Relaxed structures from a DFT study of Mg on Al's site next to Y on Al's site in AlN (P63mc)

They can include metastable forms and reference structures, such as a clean host or a free molecule. Learned potentials proposed many of the starting structures, and made any amorphous part.

A periodic cell (Al148MgN150Y, net moment 1 μB), relaxed in HSEsol:
300
Lattice="15.4668 0 0 -7.7334 13.3947 0 0 0 14.8366" pbc="T T T"
Al 3.091 1.79 -0.001
Al 1.548 4.462 -0.001
Al 7.722 4.474 0
Al 6.188 7.131 0
N 1.54 9.576 1.814
N -0.218 12.621 1.814
N 0.012 1.794 1.89
N 3.088 1.792 1.889
N 6.152 1.83 1.886
N 9.273 1.78 1.898
N 12.423 1.844 1.883
N -1.538 4.471 1.89
N 1.548 4.458 1.889
N 4.635 4.463 1.889
N 7.726 4.47 1.894
N 10.824 4.466 1.892
N -3.098 7.141 1.891
N -0.022 7.096 1.889
N 3.113 7.093 1.886
N 6.186 7.137 1.894
N 9.276 7.143 1.89
N -4.646 9.821 1.891
N -1.547 9.824 1.887
N 4.631 9.821 1.898
N 7.732 9.821 1.892
N -6.179 12.507 1.89
N -3.146 12.508 1.889
N 6.261 12.517 1.883
N 3.464 12.717 1.861
Y 1.626 11.656 2.272
Al 1.55 0.896 2.472
Al 4.628 0.898 2.469
Al 7.676 0.946 2.474
Al 13.94 0.906 2.471
Al 10.881 1.044 2.507
Al 0.004 3.575 2.472
Al 3.092 3.572 2.472
Al 6.174 3.591 2.479
Al 9.27 3.584 2.473
Al 12.388 3.611 2.478
Al -1.559 6.241 2.479
Al 1.544 6.239 2.469
Al 4.649 6.232 2.479
Al 7.734 6.252 2.475
Al 10.821 6.254 2.471
Al -3.099 8.928 2.469
Al -0.028 8.867 2.472
Al 3.109 8.855 2.474
Al 6.192 8.916 2.473
Al 9.279 8.925 2.471
Al -4.656 11.604 2.479
Al -1.616 11.618 2.472
Al 4.797 11.582 2.507
Al 7.774 11.603 2.478
N 1.546 0.892 4.364
N 4.638 0.893 4.363
N 7.728 0.897 4.366
N 10.829 0.907 4.379
N 13.92 0.894 4.366
N -0.001 3.573 4.364
N 3.093 3.573 4.364
N 6.184 3.576 4.369
N 9.278 3.572 4.365
N 12.374 3.578 4.368
N 4.641 6.248 4.369
N -1.551 6.251 4.369
N 1.545 6.251 4.363
N 7.733 6.252 4.365
N 10.824 6.252 4.362
N -3.094 8.93 4.362
N -0.001 8.927 4.365
N 3.093 8.925 4.366
N 6.185 8.929 4.365
N 9.279 8.928 4.362
N -4.643 11.606 4.369
N -1.55 11.61 4.365
N 4.653 11.605 4.379
N 7.738 11.607 4.368
N 1.56 11.618 4.486
Al 0.003 1.789 4.945
Al 3.092 1.787 4.945
Al 1.546 4.465 4.945
Al 7.731 4.467 4.948
Al 10.824 4.469 4.948
Al -3.097 7.145 4.946
Al -0.002 7.141 4.95
Al 6.187 7.142 4.948
Al 9.279 7.144 4.947
Al -4.641 9.821 4.946
Al -1.547 9.823 4.947
Al 7.735 9.82 4.948
Al -3.097 12.503 4.95
Al 6.18 1.79 4.951
Al 9.271 1.79 4.96
Al 12.384 1.797 4.963
Al -1.544 4.468 4.951
Al 4.637 4.464 4.952
Al 3.092 7.137 4.952
Al 1.546 9.815 4.975
Al 4.638 9.814 4.96
Al -6.184 12.504 4.951
Al -0.008 12.506 4.975
Al 3.113 12.514 4.996
Al 6.201 12.507 4.963
N 0.001 1.787 6.834
N 3.092 1.787 6.834
N 6.185 1.788 6.839
N 9.28 1.784 6.848
N 12.374 1.789 6.847
N -1.546 4.465 6.838
N 1.546 4.465 6.834
N 4.638 4.465 6.839
N 7.732 4.466 6.836
N 10.825 4.467 6.835
N -3.096 7.144 6.835
N -0.002 7.143 6.839
N 3.093 7.142 6.839
N 6.186 7.144 6.836
N 9.279 7.144 6.836
N -4.642 9.822 6.835
N -1.547 9.824 6.839
N 4.638 9.824 6.848
N 7.733 9.822 6.835
N -6.187 12.503 6.838
N -3.096 12.502 6.839
N 6.189 12.502 6.847
N 1.546 9.812 6.861
N -0.01 12.508 6.861
N 3.11 12.512 6.87
Al 1.547 0.895 7.419
Al 4.637 0.894 7.419
Al 7.728 0.896 7.433
Al 10.829 0.898 7.445
Al 13.924 0.896 7.423
Al 0 3.573 7.419
Al 3.091 3.572 7.419
Al 6.185 3.574 7.42
Al 9.279 3.576 7.42
Al 12.372 3.578 7.422
Al 1.545 6.249 7.419
Al 4.64 6.25 7.42
Al -1.55 6.252 7.418
Al 7.733 6.252 7.419
Al 10.825 6.252 7.42
Al -3.096 8.929 7.417
Al -0.003 8.927 7.429
Al 3.092 8.925 7.433
Al 6.189 8.928 7.42
Al 9.279 8.929 7.42
Al -4.642 11.607 7.418
Al -1.551 11.609 7.429
Al 1.548 11.611 7.419
Al 4.645 11.61 7.445
Al 7.738 11.606 7.422
N 1.546 0.894 9.306
N 4.636 0.895 9.305
N 7.729 0.894 9.318
N 10.827 0.891 9.333
N 13.924 0.896 9.305
N 0 3.572 9.306
N 3.092 3.572 9.307
N 6.186 3.574 9.307
N 9.279 3.577 9.305
N 12.371 3.577 9.306
N 1.546 6.248 9.305
N -1.55 6.251 9.305
N 4.64 6.251 9.307
N 7.733 6.251 9.307
N 10.824 6.251 9.308
N -3.098 8.928 9.305
N -0.002 8.929 9.317
N 3.091 8.927 9.318
N 6.19 8.928 9.305
N 9.278 8.929 9.308
N -4.642 11.607 9.305
N -1.55 11.609 9.317
N 1.549 11.611 9.321
N 4.638 11.611 9.333
N 7.736 11.606 9.306
Al 0.002 1.788 9.893
Al 3.091 1.787 9.891
Al 6.181 1.789 9.89
Al 9.275 1.794 9.889
Al 12.38 1.792 9.89
Al -1.547 4.466 9.888
Al 1.546 4.464 9.891
Al 4.638 4.465 9.889
Al 7.732 4.467 9.891
Al 10.825 4.466 9.893
Al -3.096 7.143 9.89
Al -0.002 7.139 9.887
Al 3.092 7.139 9.89
Al 6.187 7.143 9.891
Al 9.278 7.144 9.892
Al -4.643 9.822 9.89
Al -1.553 9.82 9.888
Al 1.545 9.825 9.901
Al 4.643 9.816 9.889
Al 7.733 9.822 9.893
Al -6.186 12.502 9.888
Al -3.099 12.504 9.887
Al 0 12.5 9.901
Al 3.088 12.5 9.934
Al 6.194 12.506 9.89
N 0.004 1.789 11.781
N 3.091 1.788 11.779
N 6.177 1.79 11.776
N 9.268 1.802 11.765
N 12.39 1.798 11.767
N -1.544 4.467 11.774
N 1.546 4.464 11.78
N 4.637 4.464 11.776
N 7.729 4.468 11.778
N 10.824 4.466 11.782
N -3.097 7.142 11.779
N -0.002 7.132 11.77
N 3.091 7.134 11.776
N 6.187 7.14 11.778
N 9.278 7.144 11.781
N -4.644 9.822 11.779
N -1.558 9.817 11.772
N 1.541 9.818 11.797
N 4.647 9.806 11.765
N 7.732 9.821 11.782
N -6.184 12.505 11.774
N -3.105 12.507 11.77
N -0.008 12.501 11.797
N 6.205 12.511 11.767
N 3.087 12.499 11.853
Al 7.729 0.907 12.349
Al -0.017 8.915 12.347
Al 3.102 8.921 12.349
Al -1.569 11.603 12.347
Al 1.547 0.893 12.362
Al 4.636 0.894 12.361
Al 10.827 0.94 12.355
Al 13.923 0.896 12.361
Al 0 3.573 12.362
Al 3.092 3.572 12.361
Al 6.183 3.575 12.36
Al 9.275 3.579 12.368
Al 12.377 3.58 12.362
Al -1.55 6.249 12.359
Al 1.544 6.248 12.361
Al 4.64 6.248 12.36
Al 7.731 6.251 12.364
Al 10.824 6.251 12.365
Al -3.101 8.927 12.364
Al 6.19 8.923 12.368
Al 9.278 8.929 12.365
Al -4.644 11.608 12.359
Al 1.517 11.593 12.422
Al 4.68 11.587 12.355
Al 7.741 11.609 12.362
N 7.723 0.922 14.232
N 10.832 1.069 14.203
N 6.18 3.581 14.248
N 12.389 3.609 14.248
N -1.555 6.248 14.247
N 4.644 6.242 14.248
N -0.043 8.886 14.225
N 3.112 8.908 14.232
N 4.794 11.526 14.203
N -4.648 11.605 14.247
N -1.607 11.595 14.225
N 7.772 11.605 14.248
N 1.549 0.895 14.253
N 4.635 0.895 14.253
N 13.926 0.897 14.254
N 0.002 3.575 14.253
N 3.092 3.572 14.252
N 9.263 3.602 14.259
N 1.545 6.247 14.253
N 7.732 6.251 14.254
N 10.823 6.254 14.254
N -3.105 8.924 14.254
N 6.204 8.901 14.259
N 9.28 8.926 14.254
N 1.427 11.541 14.34
Mg 3.153 12.537 14.617
Al 0.004 1.789 14.834
Al 6.176 1.8 14.831
Al 9.277 1.812 14.822
Al 12.385 1.825 14.818
Al -1.539 4.474 14.835
Al 4.636 4.464 14.834
Al 10.826 4.469 14.83
Al -3.097 7.141 14.833
Al -0.013 7.122 14.835
Al 3.099 7.129 14.831
Al 9.277 7.143 14.833
Al 1.52 9.728 14.78
Al -4.645 9.823 14.833
Al -1.557 9.818 14.823
Al 4.66 9.808 14.822
Al 7.736 9.821 14.83
Al -6.176 12.505 14.835
Al -3.119 12.503 14.835
Al -0.096 12.528 14.78
Al 6.225 12.493 14.818

A periodic cell (Al148MgN150Y, charge -1), relaxed in HSEsol:
300
Lattice="15.4668 0 0 -7.7334 13.3947 0 0 0 14.8366" pbc="T T T"
Al -0.004 1.784 0.001
Al 3.089 1.789 0.001
Al -1.544 4.469 0.001
Al 1.546 4.461 0.001
Al 4.638 4.464 -0.001
Al 7.726 4.473 0.002
Al 6.189 7.134 0.002
Al -6.182 12.503 0.001
N 1.55 9.52 1.794
N -0.261 12.656 1.794
N 0.006 1.79 1.892
N 3.083 1.792 1.891
N 6.145 1.842 1.887
N 9.274 1.789 1.896
N 12.41 1.843 1.891
N -1.543 4.466 1.892
N 1.546 4.454 1.891
N 4.636 4.463 1.89
N 7.73 4.473 1.896
N 10.826 4.472 1.892
N -3.096 7.144 1.892
N -0.027 7.081 1.888
N 3.121 7.081 1.887
N 6.191 7.138 1.896
N 9.28 7.144 1.89
N -4.642 9.821 1.892
N -1.538 9.829 1.888
N 4.639 9.816 1.896
N 7.738 9.819 1.892
N -6.184 12.505 1.892
N -3.162 12.51 1.888
N 6.254 12.506 1.891
N 3.321 12.634 1.936
Y 1.534 11.602 2.343
Al 1.544 0.893 2.471
Al 4.628 0.901 2.466
Al 10.878 0.949 2.479
Al 13.922 0.895 2.464
Al 7.68 0.955 2.464
Al -0.002 3.57 2.471
Al 3.092 3.572 2.472
Al 6.177 3.596 2.479
Al 9.279 3.576 2.471
Al 12.381 3.594 2.477
Al -1.562 6.232 2.48
Al 1.547 6.237 2.466
Al 4.656 6.232 2.479
Al 7.738 6.254 2.475
Al 10.823 6.254 2.471
Al -3.092 8.931 2.468
Al -0.019 8.851 2.464
Al 3.12 8.853 2.464
Al 6.189 8.927 2.471
Al 9.28 8.926 2.471
Al -4.665 11.605 2.48
Al -1.625 11.632 2.464
Al 4.713 11.626 2.479
Al 7.756 11.605 2.477
N 1.548 0.893 4.364
N 4.639 0.895 4.363
N 7.728 0.899 4.365
N 10.832 0.919 4.385
N 13.921 0.894 4.365
N 0 3.574 4.364
N 3.094 3.573 4.364
N 6.186 3.579 4.37
N 9.278 3.578 4.366
N 12.376 3.584 4.37
N 1.547 6.25 4.363
N 4.645 6.247 4.37
N -1.55 6.251 4.37
N 7.736 6.253 4.366
N 10.826 6.255 4.363
N -3.091 8.932 4.362
N 0.001 8.924 4.362
N 3.095 8.923 4.365
N 6.191 8.926 4.366
N 9.283 8.928 4.363
N -4.642 11.606 4.37
N -1.552 11.613 4.362
N 4.665 11.601 4.385
N 7.745 11.606 4.37
N 1.543 11.607 4.555
Al 0 1.786 4.942
Al 3.092 1.787 4.943
Al 6.183 1.791 4.948
Al 9.28 1.789 4.949
Al -1.545 4.467 4.95
Al 1.546 4.464 4.943
Al 7.734 4.468 4.947
Al 10.826 4.468 4.945
Al -3.094 7.146 4.946
Al 0 7.14 4.948
Al 3.095 7.139 4.948
Al 6.19 7.144 4.947
Al 9.281 7.145 4.947
Al -4.639 9.822 4.946
Al -1.542 9.826 4.943
Al 4.642 9.822 4.949
Al 7.736 9.821 4.945
Al -6.185 12.503 4.95
Al -3.098 12.504 4.948
Al 12.379 1.796 4.952
Al 4.639 4.465 4.951
Al 1.549 9.804 4.992
Al -0.016 12.514 4.992
Al 3.118 12.517 4.963
Al 6.198 12.502 4.952
N 0.003 1.788 6.832
N 3.092 1.787 6.834
N 6.183 1.791 6.838
N 9.277 1.788 6.845
N 12.379 1.793 6.843
N -1.544 4.466 6.838
N 1.547 4.464 6.834
N 4.638 4.464 6.839
N 7.733 4.468 6.836
N 10.826 4.469 6.835
N -3.095 7.145 6.835
N -0.001 7.141 6.838
N 3.095 7.139 6.838
N 6.188 7.143 6.836
N 9.281 7.145 6.836
N -4.64 9.822 6.835
N -1.545 9.824 6.838
N 4.64 9.82 6.845
N 7.736 9.821 6.835
N -6.185 12.504 6.838
N -3.097 12.503 6.838
N 6.195 12.503 6.843
N 1.547 9.8 6.873
N -0.02 12.514 6.873
N 3.114 12.514 6.858
Al 1.546 0.895 7.418
Al 4.638 0.895 7.417
Al 7.729 0.901 7.433
Al 10.831 0.897 7.428
Al 13.924 0.896 7.417
Al 0.001 3.571 7.418
Al 3.092 3.572 7.418
Al 6.186 3.575 7.418
Al 9.28 3.575 7.417
Al 12.374 3.576 7.418
Al 1.547 6.249 7.417
Al 4.642 6.25 7.418
Al -1.548 6.25 7.417
Al 7.734 6.252 7.419
Al 10.826 6.252 7.42
Al -3.093 8.93 7.417
Al -0.003 8.925 7.433
Al 3.098 8.922 7.433
Al 6.189 8.929 7.417
Al 9.28 8.93 7.42
Al -4.642 11.608 7.417
Al -1.553 11.609 7.433
Al 1.553 11.613 7.395
Al 4.645 11.611 7.428
Al 7.737 11.608 7.418
N 1.546 0.894 9.306
N 4.636 0.895 9.304
N 7.729 0.897 9.317
N 10.827 0.893 9.318
N 13.925 0.896 9.3
N 0 3.572 9.306
N 3.092 3.572 9.307
N 6.186 3.575 9.306
N 9.28 3.579 9.302
N 12.372 3.577 9.304
N 1.546 6.247 9.304
N 4.642 6.25 9.306
N -1.55 6.25 9.305
N 7.734 6.252 9.307
N 10.826 6.252 9.308
N -3.097 8.928 9.304
N -0.004 8.927 9.319
N 3.094 8.925 9.317
N 6.192 8.927 9.302
N 9.28 8.929 9.308
N -4.642 11.607 9.305
N -1.552 11.608 9.319
N 1.549 11.61 9.303
N 4.64 11.61 9.318
N 7.737 11.606 9.304
Al -0.001 1.786 9.893
Al 3.091 1.786 9.892
Al 6.182 1.789 9.89
Al 9.28 1.792 9.885
Al 12.378 1.788 9.886
Al -1.548 4.464 9.889
Al 1.545 4.464 9.892
Al 4.639 4.465 9.889
Al 7.734 4.466 9.89
Al 10.826 4.465 9.892
Al -3.095 7.143 9.891
Al -0.001 7.138 9.888
Al 3.093 7.139 9.89
Al 6.187 7.145 9.89
Al 9.279 7.144 9.893
Al -4.642 9.822 9.891
Al -1.552 9.82 9.89
Al 1.547 9.829 9.895
Al 4.645 9.82 9.885
Al 7.733 9.823 9.892
Al -6.188 12.502 9.889
Al -3.099 12.505 9.888
Al 0.005 12.5 9.895
Al 3.088 12.499 9.916
Al 6.191 12.505 9.886
N 0.002 1.788 11.781
N 3.09 1.787 11.78
N 6.176 1.792 11.774
N 9.271 1.801 11.758
N 12.387 1.795 11.761
N -1.545 4.465 11.775
N 1.546 4.462 11.78
N 4.637 4.464 11.776
N 7.731 4.468 11.777
N 10.826 4.466 11.78
N -3.096 7.143 11.779
N -0.002 7.131 11.771
N 3.092 7.132 11.774
N 6.188 7.141 11.777
N 9.279 7.144 11.782
N -4.643 9.822 11.779
N -1.557 9.817 11.771
N 1.544 9.819 11.788
N 4.648 9.808 11.758
N 7.733 9.822 11.78
N -6.186 12.504 11.775
N -3.106 12.508 11.771
N -0.005 12.502 11.788
N 3.086 12.498 11.821
N 6.201 12.51 11.761
Al 7.733 0.907 12.345
Al -0.012 8.918 12.346
Al 3.105 8.924 12.345
Al -1.563 11.605 12.346
Al 1.544 0.892 12.364
Al 4.637 0.894 12.363
Al 10.827 0.924 12.363
Al 13.917 0.892 12.365
Al -0.002 3.571 12.364
Al 3.092 3.572 12.363
Al 6.185 3.575 12.361
Al 9.277 3.574 12.369
Al 12.375 3.572 12.365
Al -1.549 6.246 12.361
Al 1.546 6.248 12.363
Al 4.641 6.249 12.361
Al 10.825 6.249 12.366
Al 7.732 6.251 12.365
Al -3.098 8.928 12.366
Al 6.187 8.927 12.369
Al 9.278 8.93 12.366
Al -4.646 11.609 12.361
Al 1.529 11.599 12.428
Al 4.666 11.594 12.363
Al 7.733 11.611 12.365
N 7.723 0.928 14.222
N 10.828 1.058 14.197
N 6.181 3.582 14.248
N 12.387 3.603 14.249
N -1.555 6.244 14.247
N 4.646 6.242 14.248
N -0.042 8.883 14.22
N 3.118 8.904 14.222
N 4.783 11.528 14.197
N -4.65 11.606 14.247
N -1.609 11.597 14.22
N 7.767 11.606 14.249
N 1.547 0.895 14.254
N 4.634 0.897 14.254
N 13.922 0.895 14.255
N 0.001 3.572 14.254
N 3.093 3.572 14.253
N 9.264 3.603 14.257
N 1.546 6.245 14.254
N 7.734 6.252 14.254
N 10.825 6.255 14.255
N -3.103 8.925 14.256
N 6.205 8.901 14.257
N 9.282 8.927 14.255
N 1.422 11.537 14.324
Al 6.18 1.799 14.833
Al 9.283 1.805 14.825
Al 12.372 1.813 14.831
Al 10.827 4.466 14.832
Al -3.095 7.141 14.834
Al -0.011 7.122 14.835
Al 3.101 7.132 14.833
Al 9.279 7.144 14.834
Al 1.529 9.732 14.78
Al -4.644 9.824 14.834
Al -1.549 9.822 14.821
Al 4.658 9.817 14.825
Al 7.734 9.823 14.832
Al -3.119 12.504 14.835
Al -0.088 12.532 14.78
Mg 3.158 12.539 14.759
Al 6.208 12.487 14.831
